Formula  Symmetry  Case  Theory  Remark  Result
EtNH2 adsorbed on bare CoSi2(111), ending in a Si-Co-Si trilayer  -  coverage 0.91 per nm², intact  vdW-DF2  -  shortest adsorbate–surface N–Si distance 2.04 Å
InGaZnO₄ (amorphous, low density, 4.75 g/cm³)  -  Zn atom (bonded to 3 O at 1.84 to 1.98 Å), defect-free quenched configuration #5  HSE06 on r²SCAN geometries  such values missed their lab check; a learned potential made the glass  ⁶⁷Zn quadrupole coupling constant (C_Q) 50.0 MHz
clean SrO-terminated (001) surface of tetragonal SrTiO₃  -  etch step *OH + *OH → *O + H2O(g) (H2O forming from OH and a neighbouring OH; once the site has reacted with 2 HBr), surface area of 1.21 nm² per cell  HSE06-D3(BJ)//r²SCAN+rVV10  not checked against measurements; a higher saddle may lie on the way; the initial surface may have a lower form; the saddle covers only a later part of the step  energy barrier 0.45 eV; max_(i<j) (E_j − E_i) along the reaction path, including desorption 1.50 eV
reaction MoH2(EtCp)2(g) + 14 HCOOH(g) → Mo(s) + 28 CO(g) + 24 H2(g)  -  -  ωB97M-V with measured sublimation enthalpies  this method missed its lab check  reaction enthalpy ΔH at T = 298 K 22.44 eV
hexagonal tantalum disilicide  P6₂22  vacancy-assisted Ru migration, replacing tantalum, with a tantalum-site vacancy as its partner  PBEsol on r²SCAN geometries  not checked against measurements  solute–vacancy binding energy (positive = attractive) 0.30 eV
amorphous Si3N4 with 4.3 NH2 and 4.3 NH per nm²  -  RuO4 adsorbed on a full inhibitor layer of benzotriazole (bound by benzotriazole + NH2* → C6H4N3* + NH3; 3.4 per nm²), 1.16 nm² cell  r²SCAN+rVV10  one patch of a glass that a learned potential made; the slab has a lower form  nearest-neighbour distance from the molecule's O to surface Si 2.83 Å; z(Ru, precursor) − z(top heavy atom, undisturbed layer) -2.7 Å; adsorbate net charge from Bader analysis -0.21 e
the reaction cyclo[CH2CH2CH2CHCHCH]* → chd* + H* on Rh(211)  -  chd: 1,3-cyclohexadiene  rev-vdW-DF2  -  d_TS(C-H), breaking bond 1.46 Å; absolute value of the transition-state imaginary frequency, frozen slab 725 cm-1; total net Bader charge of the adsorbed species in the TS geometry -0.02 e; ΔE_ZPE‡ for the forward reaction -0.14 eV
clean ruthenium (0001) surface  -  H2O adsorbed on a full inhibitor layer of hexamethyldisilazane (bound by SiMe3(NHSiMe3) → Si2C6H18N* + ½ H2; 1.9 per nm²), 1.57 nm² supercell, gas pressure 10 Pa  transition-state theory on optB88-vdW//r²SCAN+rVV10  r2SCAN+rVV10 missed its lab check on layers' densities and losses  common logarithm of the fraction of sites occupied by the intact molecule at equilibrium at 250 °C, disregarding reactions -8.2
a-InGaZnO (In:Ga:Zn = 2:1:2)  -  O atom (bonded to 3 In; 3.09 Å from the defect) at an O vacancy holding two H (charge +2; as one H on metal and a hydroxyl; the missing O was bonded to 2 In and 2 Zn; nearest metals In at 2.2 Å, In at 2.6 Å, Zn at 2.7 Å, Zn at 3.0 Å and In at 3.8 Å)  DFT (r2SCAN)  not checked against measurements; a learned potential made the glass; the structure isn't a minimum in HSE06; without the cell's charged background, about 0.2 eV higher per unit of positive charge; with the core hole its sign may differ  initial-state contribution to the O 1s binding energy shift from the average over O atoms in the defect-free film -0.67 eV; O 1s binding energy shift in the initial-state approximation, relative to the same atom without the defect 0.03 eV
oP10-chromium tetraboride  -  r2SCAN-relaxed structure, c < a < b  r²SCAN + Boltzmann transport with a constant relaxation time  this method missed its lab check on Hall coefficients for a constant mean free path; so anisotropic that a polycrystal's value can lie far from the mean  ordinary Hall coefficient for B ∥ a and ω_cτ ≪ 1 at 295 K (R_H < 0 for electrons) -2.67 ×10⁻¹⁰ m³/C; weak-field ordinary Hall coefficient at 295 K with the magnetic field along the b axis -28.9 ×10⁻¹⁰ m³/C; low-field ordinary Hall coefficient R_H at 295 K for B ∥ c 10.8 ×10⁻¹⁰ m³/C; direction-averaged initial slope dρ_H/dB of the ordinary Hall resistivity at 295 K (negative if electron-like) -6.93 ×10⁻¹⁰ m³/C
α-alumina  R3̄c  (Mg_Al–v_Al) defect complex, charge -1, spin 1/2, about C1 symmetry, nucleus: O with 4 Al at 1.85 to 2.08 Å, 2.28 Å from the atom with the most spin  r²SCAN on HSE06 geometries  the ground state is unsure; in a test radical the isotropic part was over 25% off the all-electron value  isotropic ¹⁷O hyperfine constant A_iso -39.6 MHz; anisotropic part b of the ¹⁷O hyperfine interaction (A∥ = a_iso + 2b) -25.2 MHz
gaseous Co(acac)2  -  acac: acetylacetonato  r²SCAN-D4//PBE0-D3(BJ)  -  energy of the doublet relative to the quartet 17.3 kJ/mol
Rh(CH₃NC(CH₃)NCH₂)* → Rh* + CH₃NC(CH₃)NCH₂* on RhAl(110) (mixed Al/Rh termination)  -  -  optB88-vdW//rev-vdW-DF2  this method puts whole depositions too far uphill  ΔE_r (each adsorbed species calculated separately) -0.01 eV
addition MoO₂F₂(g) + HCHO(g) → Mo(HCOO)(OH)F₂(g)  -  -  r²SCAN-D4//ωB97X-D3(BJ)  not checked against measurements  enthalpy change of the reaction at 298 K 9.5 kJ mol⁻¹
GaN:Ti with compensating cation vacancies, layered hexagonal with the layers fixed flat, cation-site fractions 18.8% Ti and 6.25% vacant  -  zero pressure, one Ga₃₆Ti₉N₄₈ SQS  r²SCAN+rVV10  -  average Bader charge per Ga atom 1.71 e; average Bader charge per Ti atom 2.07 e; average Bader charge per N atom -1.67 e
Si(100)-2×1 fully covered by H–Si–Si–NH₂ dimers with the same orientation along the row  -  reaction Si-H* + SiMe3(NMe2) → Si-SiMe3* + HNMe2 (SiMe3(NMe2) = (dimethylamino)trimethylsilane), A = 1.18 nm² per cell  rev-vdW-DF2//r²SCAN+rVV10  r2SCAN+rVV10 missed its lab check on barriers; a higher saddle may lie on the way; the saddle covers only part of the step  activation energy from the adsorbed state 1.27 eV; saddle-point energy relative to the isolated reactants 0.78 eV
model 3 of the SiO₂/Si(001) interface  -  O atom (bonded to 2 Si at 1.62 to 1.64 Å with an angle of 132°; 3.9 Å from the defect's centre; 1.7 Å into the Si from the interface) at a regular Si-Si bond with added H (charge -1; 0.5 Å into the Si from the interface) in a stack  PBEsol ΔSCF on HSE06 geometries  atoms' shifts narrowly missed their lab check; one small model of the interface; the passivant doesn't stay bonded at the defect; the named bond stays whole, and another breaks; includes this model's interface dipole  O 1s core-electron binding energy shift (ΔCEBE), zeroed at the interior average of the amorphous SiO₂ film without the defect -1.80 eV; initial-state contribution to the O 1s core-level shift relative to the mean line position inside defect-free amorphous SiO₂ -0.47 eV; final-state relaxation component of the oxygen 1s photoemission shift from the average line inside the amorphous SiO₂ before the defect is introduced -1.33 eV
hydroxylated α-cristobalite SiO₂(101) with 4.9 single silanols per nm²  -  reaction O-H* + Si(nPr)Cl3 → O-Si(nPr)Cl2* + HCl (first ligand exchange), A = 1.63 nm² per surface cell  RPBE//r²SCAN+rVV10  not checked against measurements  adsorption energy of the reactant before it reacts (negative values mean binding) 0.26 eV; reaction energy ΔE, separated reactants → separated products 0.04 eV; E_rxn at the most stable site found (separated products vs. separated reactants) 0.18 eV; reaction energy to the adsorbed product state, referenced to the separated reactants, before desorption -0.05 eV; energy required to desorb the gaseous product 0.09 eV
4H-silicon carbide  -  (Cᵢ–Oᵢ) defect complex, 4H polytype, charge +1, spin 1/2, about Cs symmetry, nucleus: Si with 4 C at 1.85 to 1.89 Å, 2.46 Å from the atom with the most spin, mean of 2 alike  r²SCAN on HSE06 geometries  the isotropic part lacks core polarization  isotropic hyperfine interaction with the ²⁹Si nucleus -39.5 MHz; anisotropic HF interaction constant b for ²⁹Si (defined by A∥ = a + 2b) -4.18 MHz
Si(OH)₃–OSi(OH)₃ + H2O (aqueous Si–O cleavage assisted by NH₃, SiO₂ cluster model)  -  plus 3 explicit H2O, etchant conc. 1 M, proceeding associatively  ωB97M-V/SMD//B3LYP-D4  this method missed its lab check; the change with temperature is unreliable  largest free energy barrier at 80 °C measured from the reactants or any preceding minimum 66.6 kJ mol⁻¹; log10 k (Eyring, per bond, k in s⁻¹, 80 °C, 1 M etchant) 3.0
cubic Al₃Li  Pm3̄m  Al-rich by 0.2 at.%  r²SCAN + transition-state theory with r²SCAN vibrations  this method missed its lab check on diffusion in compounds; a lower path may exist  local Arrhenius slope at 300 °C, as an activation energy, of the net-transport (not tracer) diffusivity of Al 1.71 eV; log10 of the mass-transport (non-tracer) diffusion coefficient of Al in cm²/s at 100 °C -24.2; log10 of the mass-transport (non-tracer) diffusion coefficient of Al in cm²/s at 300 °C -16.1; log10 of the mass-transport (non-tracer) diffusion coefficient of Al in cm²/s at 400 °C -13.9; Arrhenius prefactor of the net-transport (non-tracer) diffusivity of Al 0.09 cm²/s; diffusion activation volume of Al, net mass transport rather than tracer 0.95 atomic volumes
gas-phase ion-pair formation e⁻ + c-C2H4O → C2H3O⁺ (SMILES [CH]1CO1) + H⁻ + e⁻  -  parent molecule: ethylene oxide  B2GP-PLYP-D3(BJ)//ωB97X-D3(BJ)  not checked against measurements  thermochemical threshold at 0 K 11.34 eV
near-interface N_O in an a-Al₂O₃/a-InGaZnO₄ stack  -  2.5 Å deep in a-InGaZnO₄, measured from interface 1  hybrid DFT (HSE06)  one site in one model; the glass itself may hold the carrier; includes a wider rearrangement of the stack; its depth differs with its charge; this method missed its lab check  trap energy E_T − E_V for the +3/+1 transition, with respect to the a-InGaZnO₄ valence band 1.77 eV
CdI2-type hafnium disulfide  -  Cᵢ  r²SCAN+rVV10 with HSE06 band edges  a lower state may be missing  (4+/2+) level relative to the valence band maximum 0.44 eV; (4+/2+) level's depth below the conduction band minimum 1.42 eV
dissociative electron attachment to gas-phase BBr₃(THF) yielding Br and BBr₂(THF)⁻ as a loosely bound ion–neutral complex  -  thf: tetrahydrofuran  PBE0-D3(BJ)//ωB97X-D3(BJ)  not checked against measurements  thermochemical threshold at 0 K 3.22 eV
a-InGaO (In:Ga = 3:1)  -  O atom (bonded to 3 In; 3.48 Å from the defect) at an O vacancy (charge 0; the missing O was bonded to 3 In and 1 Ga; nearest metals Ga at 1.5 Å, In at 1.8 Å, In at 2.4 Å, In at 3.3 Å and Ga at 3.3 Å)  DFT (r2SCAN)  such values missed their lab check; a learned potential made the glass  oxygen-17 quadrupolar coupling C_Q 6.16 MHz; electric-field-gradient (EFG) asymmetry η 0.38
gaseous POF  -  name: fluorooxophosphorus  ωB97M-V//ωB97X-D3(BJ)  -  P 3p contribution to the orbital occupied by the extra electron at the optimized anion geometry 68 %; O 2p contribution to the orbital occupied by the extra electron at the optimized anion geometry 22 %; F 2p contribution to the orbital occupied by the extra electron at the optimized anion geometry 4 %; residual weight of the relaxed anion's extra-electron orbital after projecting out the occupied free-atom shells 6 %; root-mean-square orbital radius r_rms of the excess electron (relaxed anion) 1.8 Å
monoclinic zirconia  -  Bᵢ, lowest-energy structure on the migration pathway  hybrid DFT (HSE06)  a rival form or path lies close; not checked against measurements  relaxation volume of the defect with charge +3, electron chemical potential at the VBM 7.4 Å^3; relaxation volume in charge state +3 with the Fermi level at the conduction band minimum 5.7 Å^3
Ge_Ti substitutional defect in amorphous TiN  -  average over sites  PBEsol on r²SCAN geometries  not checked against measurements; a learned potential made the glass; some hops differ from the host atom's; some hops don't start from their lowest state; sites were chosen for an easy hop of the host's atom  binding energy to a neighboring Ti vacancy (positive = attractive) 0.21 eV; Q − Q_self for the vacancy hop, with Ti as the self-diffusing atom (barrier difference less binding) -0.76 eV
gaseous dmap  -  name: 1-dimethylamino-2-propoxyl radical  PBE0-D3(BJ)//ωB97X-D3(BJ)  not checked against measurements  ionisation energy (vertical) 7.95 eV; adiabatic ionisation energy to the rearranged cation 4.97 eV; EA (vertical) 1.36 eV; anion vertical electron detachment energy (VEDE) 1.93 eV
In₂O₃ (Ia-3) at a substitutional Y doping level of 1.9×10²¹/cm³ (6.25% of In positions)  -  neutral dopant in a periodic supercell, site coordinated by 6 O, undoped r2SCAN lattice parameters, site symmetry 2, without SOC  LAK on r²SCAN geometries  not checked against measurements; another form is close in energy, and other methods may prefer it  host-core-aligned shift of the valence band maximum (VBM) with doping -0.035 eV; valence-band-edge spectral weight after doping 95 %; yttrium character of the valence band edge 0.3 %; conduction-band shift ΔE_c relative to the undoped crystal, aligned at the host cores 0.196 eV; Bloch spectral weight of the CB edge 93 %; Y contribution to the conduction band minimum 1.5 %
rutile-phase TiO₂ containing 2 Al in place of Ti and 1 vacant O site per 8 formula units  -  (110) film, biaxial strain η = -1%, minimum-energy configuration among those sampled, Cm space group, ideal rutile coordinates with a ≤ b, single domain, strain-clamped, at 0 K  DFT-LDA  the same calculation in r2SCAN+rVV10 missed its lab check; r2SCAN+rVV10 missed a lab check of how strain shifts anatase's soft mode; undoped rutile TiO2 comes out much too soft  out-of-plane ΔP at 1 MV/cm (softer polarity) 2.69 μC/cm2; capacitive energy density at 1 MV/cm (E ⊥ film plane, softer bias direction) 1.39 J/cm³